compound	method	result
the gas-phase insertion W(CH3)6 + SiF2 → W(SiF2CH3)(CH3)5	ωB97X-D3(BJ)	interatomic distance of the former W–C bond in the product 3.99 Å; MBO(W···C) for the cleaved bond in the product 0.00; r(W–Si) for the bond formed in the product 2.50 Å; MBO(W–Si) for the new bond in the product 0.92; r(Si–C) for the bond formed in the product 1.86 Å; MBO(Si–C) for the new bond in the product 1.16
the gas-phase ligand exchange W(CH3)2F4 + Al(CH3)3 → W(CH3)3F3 + Al(CH3)2F	ωB97X-D3(BJ)	W-C bond length in the first product (bond formed by the reaction) 2.13 Å; MBO of the newly formed W–C bond in product 1 1.05; Hirshfeld atomic charge of tungsten in product 1 0.80 e; d(Al–F) of the new bond in the second product 1.67 Å; BO_Mayer(Al–F) of the new bond in product 2 1.06; Hirshfeld partial charge q(Al) in the second product 0.65 e